First-principles data

According to r2SCAN, K2Br3 (R-3c) (at 4 GPa) has a volume of 29.1 Å³/atom.
According to PBEsol, TiZrSr2O6 (P4/mmm) (external pressure of 6 GPa) has a change in volume of -3.210 %.
At the PBEsol level, SnSiO4 (P21) (-1.5% uniaxial strain along [001]) shows a mean electron effective mass of 0.59 m_e.
At the MACE-MPA-0 (machine-learned potential) level, Sn2ZrAg2Sr (R3m) ((0001) in-plane biaxial strain of +0.8%) shows a volume of 26.2 Å³/atom.
According to PBEsol, SrV2C2 (P4mm) (spins ferromagnetic) (remark: doubtful: it includes the strain energy of another functional's geometry) has a formation energy of -0.11 eV/atom.
According to AM05, CaFeSi2O6 (C2/c) (spins alternating (001) planes) has a net magnetic moment of 0.00 μB/atom.
At the TASK level, Pb3SSe2 (P-3m1) (remark: doubtful) shows a mean electron effective mass of 0.18 m_e.
According to PBE, NbTiSr2O6 (P4/mmm) has a volume of 12.9 Å³/atom.
At the PET-OMat-S+D3(BJ) (machine-learned potential) level, In3P2As (Pmm2) ((001) in-plane biaxial strain of +2%) shows an energy relative to the unstrained cell of 4.964 meV/atom and a mean in-plane stress, positive in tension of 1.480 GPa.
According to LDA, AlCu6Ir (R-3m) ((0001) in-plane biaxial strain of -1%) has a calculated band gap of 0.00 eV.
According to PBE, Ag2Sn2C3 (R3m) has a density of states within about 0.2 eV of the Fermi level of 0.247 states/eV per atom.
At the MACE-MPA-0+D3(BJ) (machine-learned potential) level, wurtzite magnesium telluride ((0001) in-plane biaxial strain of +0.75%) (remark: without LO-TO splitting) shows a highest zone-center phonon frequency of 250 cm-1.
According to PBEsol, SnSi2Ge3 (I-4m2) ((001) in-plane biaxial strain of -0.75%) has an energy relative to the unstrained cell of 1.122 meV/atom and a mean in-plane stress, positive in tension of -0.958 GPa.
According to r2SCAN, CrHf3N4 (Pm-3m) has a density of states within about 0.2 eV of the Fermi level of 0.268 states/eV per atom, a spin polarisation near the Fermi level of 11.47 % and a largest spin moment on one atom of 3.313 μB.
According to PBEsol, Sn3SeTe2 (C2/m) (uniaxial [010] strain of +1.6%) has an energy relative to the unstrained cell of 1.228 meV/atom and a uniaxial stress, positive in tension of 0.839 GPa.
According to PBEsol, CuInO (Cmme) (remark: doubtful) has a lattice constant b of 8.509 Å and a lattice constant c of 4.038 Å.